Task: estimate the r2SCAN+U result for ZrV₂O₅ (P2₁/c, no. 14).
Answer: largest local moment 1.47 μB, magnetisation μ0M 0.00 T and energy of the lowest non-ferromagnetic order relative to the ferromagnetic state -6 meV per magnetic atom

Q: What does r2SCAN+rVV10 give for CoAu₂Te₅ (P1̄, no. 2) (remark: the magnetic order is undecided)?
A: The largest local moment is 1.11 μB, the magnetisation μ0M is 0.03 T, the unsigned degree of spin polarisation at EF is 21 % and the energy of the lowest non-ferromagnetic order relative to the ferromagnetic state is 2 meV per magnetic atom.